First-principles data

GGA-PBEsol predicts that Cs4AuCuAs2 (C2/m, no. 12) (uniaxial [100] strain of -1.5%) (remark: doubtful) has an ε(0) of 14.1.
r²SCAN+D3(BJ)-ATM predicts that Bi2SO6 (Ccce, no. 68) has an ε(0) of 57.2.
GGA-PBEsol gives NaCaLaBr6 (P3, no. 143) (in the unit cell of NaSrLaBr6) an ε(0) of 13.0.
GGA-PBEsol gives pyrite-type SiN2 (uniaxial [110] strain of +1.5%) an ε(0) of 11.3.